| Formula | Space group | Method | ΔE_f [eV atom⁻¹] |
|---|---|---|---|
| LaYI₃ | C2/m, No. 12 | r2SCAN+rVV10 | -1.37 |
| KReBr₄Cl₂ | C2/c, No. 15 | DFT-r2SCAN | -0.94 |